Simulation summary

- hydroxylated (-111) face of monoclinic-phase ZrO2 bearing 4.5 bridging OH groups per square nanometer, F atom (bonded to H, and to Zr of the surface; donating an H bond to O) of intact adsorbed HF, surface coverage 0.75 nm⁻²: HSE06 ΔSCF on r²SCAN+rVV10 geometries (remark: not checked against measurements; at best metastable, as a reacted form is lower) core-level F 1s binding-energy shift (relative to F bonded to H in gaseous HF) -4.12 eV
- alpha-quartz silica, complex of a S-for-O substitution and a Si monovacancy (S_O–V_Si), charge +1, spin 1/2, about C1 symmetry, nucleus: O with 2 Si at 1.61 to 1.62 Å, 3.5 Å from the atom with the most spin: HSE06 (remark: this charge is never the stable one) principal ¹⁷O hyperfine value (smallest in size) -5.59 MHz, principal ¹⁷O hyperfine value (middle in size) -5.62 MHz, principal ¹⁷O hyperfine value (largest in size) -8.29 MHz, core-polarization part of the isotropic ¹⁷O hyperfine coupling 0.45 MHz
- single Rh adatom on Si(100)-(2×1):H (1 H per Si dimer atom): r²SCAN+rVV10 (remark: this method missed its lab check on barriers; the adatom is metastable, as it's lower once it enters or rearranges the surface; it may sink or react before it hops; it lies within the top layers, so is no ordinary adatom) hopping diffusion barrier in the easiest direction 0.706 eV, hopping diffusion barrier in the second easiest direction 1.296 eV
- boron arsenide (F-43m, #216), under uniaxial strain perpendicular to (110), in-plane lattice parameters fixed: r2SCAN stiffness of the softest long-wavelength acoustic wave (at 21% tensile strain) 19.3 GPa
- HCO adsorbed on the Mo(321) surface precovered with 9.0 × 10^14 CO/cm², A = 1.11 nm²: rev-vdW-DF2 (remark: this method missed its lab check on clean surfaces; the layer rearranges into a higher form than its reference, and a lower one may exist; the layer has a lower arrangement that the search missed; the search may have missed a lower arrangement of the layer) formation energy (against CH4(g), H2O(g) and H2(g)) 0.72 eV, change in adsorption energy from the clean surface (positive if weaker) 0.54 eV
- gaseous tBuNHNH2, name: tert-butylhydrazine: G0W0@ωB97X-D3(BJ)//ωB97X-D3(BJ) binding energy of occupied level 1 (counted from the highest, with levels of like energy grouped) 9.2 eV, binding energy of occupied level 2 (counted from the highest, with levels of like energy grouped) 9.9 eV, binding energy of occupied level 3 (counted from the highest, with levels of like energy grouped) 11.7 eV, binding energy of occupied level 4 (counted from the highest, with levels of like energy grouped) 12.0 eV, binding energy of occupied level 5 (counted from the highest, with levels of like energy grouped) 12.9 eV, binding energy of occupied level 6 (counted from the highest, with levels of like energy grouped) 13.0 eV
- Nb2O5 with an amorphous structure, one H2O molecule, energetically preferred site in one glass model, centered 2.54 Å from the nearest atom of the unperturbed network, closest approach H–O at 1.55 Å, guest at rest: r²SCAN+rVV10 (remark: a learned potential made the glass; for the intact gas, which may also react with the glass) harmonic wavenumber of the guest with the glass held still (highest mode) 3720 cm-1, harmonic wavenumber of the guest with the glass held still (2nd highest mode) 2770 cm-1, harmonic wavenumber of the guest with the glass held still (3rd highest mode) 1620 cm-1, harmonic wavenumber of the guest with the glass held still (4th highest mode) 920 cm-1, harmonic wavenumber of the guest with the glass held still (5th highest mode) 690 cm-1, harmonic wavenumber of the guest with the glass held still (6th highest mode) 410 cm-1
- the aqueous equilibrium [WO3(OH)]⁻ + C2H4O3 ⇌ [WO2(C2H2O3)(OH)(H2O)]⁻, ligand, in any protonation state: glycolate: PBE0-D3(BJ)/SMD//B3LYP-D4 with 12 explicit outer waters (remark: not checked against measurements, and ωB97M-V/SMD's mean absolute error on binding constants is 2.5 log units) log10 of the equilibrium constant at 25 °C 5.3